DFT results

Compound & Symmetry & Case & Theory & Remark & Result \\
\hline
Pb2Sn2SeSTe2 & Pmm2 & - & r2SCAN & - & ρ$_{calc}$ 6.846 g/cm³; mean nearest-neighbor separation 2.977 angstrom; lattice constant a 4.364 angstrom; b-axis lattice constant 6.290 angstrom; lattice parameter c 8.996 angstrom; mean bond length at the Se site for 6-fold coordination 3.088 angstrom \\
CsHPtF$_6$ & C2 & Ga$_\text{Pt}$, substituted fraction x = 1/4 & r2SCAN & - & lattice constant a 8.005 angstrom; b-axis lattice constant 8.549 angstrom; lattice parameter c 5.044 angstrom; average distance from the dopant site to its 6 nearest neighbors 2.185 angstrom; per-atom volume change ΔV/V$_0$ 2.604 % \\
Pd$_5$ZnBi & P4/mmm & P$_\text{Bi}$, substituted fraction x = 1/4 & mBEEF & - & ΔE$_{sub}$ -0.02 eV \\
Pb3CdSnS5 & R3m & (11-20) surface, 4.1 Å film & r2SCAN & - & mean nearest-neighbor separation 2.629 angstrom; film thickness (nucleus to nucleus) 2.275 angstrom; shortest interatomic contact 2.561 angstrom \\
BaSnS3 & Pnma & (010) surface, 3.9 Å film & HSEsol & - & calculated E$_g$ (direct) 3.810 eV \\
MnGa3 & P42/mnm & - & PBEsol & - & S-wave velocity of the polycrystalline material 3.128 km s⁻¹; elastic-constant Debye temperature T$_D$ 411.0 K \\
InSb & - & Zr$_\text{In}$, substituted fraction x = 1/16 & r²SCAN+D3(BJ) & doubtful & ΔE$_{sub}$ 0.86 eV \\
Ba2CdAsBi & Cmc21 & (100) surface, 9.4 Å film & PBEsol & - & electron affinity 2.99 eV \\
VIr$_2$ (001) & I4$_1$/amd & 5.8 Å slab & r²SCAN+D3(BJ)-ATM & - & E$_{vac}$ − E$_F$ 5.10 eV \\
Y3BiO4Se2 & Amm2 & - & HSE06 & - & ΔH$_{mix}$ relative to Bi$_2$O$_2$Se (I4/mmm) and Y$_2$O$_2$Se (I4/mmm) 1.606 meV per atom \\
HfZr$_4$C$_4$N (110) & I4/mmm & 7.0 Å slab & r2SCAN & - & E$_{surf}$ 1.72 J/m2 \\
PtTe$_2$ & P-3m1 & - & HISS & - & electronic density of states near the Fermi level (within about 0.4 eV) 0.269 states/eV per atom \\
RuCo4Ni & Amm2 & (110) surface, 4.3 Å film & CHGNet 0.3.0 (machine-learned potential) & - & E$_{surf}$ 1.84 J/m2 \\
TiFe2Ga & Fm-3m & (110) surface, 8.1 Å film & LDA & - & electronic density of states near the Fermi level (within about 0.2 eV) 1.036 states/eV per atom; spin polarization near the Fermi level -43.48 %; largest local magnetic moment (spin contribution) 1.263 μ_B \\
8H-ZnS & P6$_3$mc & Ti$_\text{Zn}$ (site 4 of 4), substituted fraction x = 1/24 & HSE06 & - & lattice constant a 3.846 angstrom; lattice parameter c 25.14 angstrom; average distance from the dopant site to its 4 nearest neighbors 2.456 angstrom; per-atom volume change ΔV/V$_0$ 0.827 % \\
Ga3Al3PSb5 & Pmm2 & - & r2SCAN & - & lattice constant a 4.275 angstrom; b-axis lattice constant 4.277 angstrom; lattice parameter c 18.12 angstrom \\